First-principles data

Compound & Case & Functional & Electronic density of states near the Fermi level (within about 0.2 eV) [states/eV per atom] \\
\hline
(110)-oriented CsCl-type IrAl surface & 10.6 Å film & DFT-PBE & 0.320 \\